| compound | method | remark | vacuum work function of the separated metal slab [eV] | unrelaxed W<sub>sep</sub> [J m-2] |
|---|---|---|---|---|
| a-ZrO<sub>2</sub> with an Ag<sub>3</sub>Sr overlayer | DFT (r2SCAN) | a learned potential made the glass | 2.525 | 1.777 |
| crystalline Mo3HfC4 on amorphous ZrO2 with 2 O/nm² between them | DFT (r2SCAN) | a learned potential made the glass | 4.961 | 3.388 |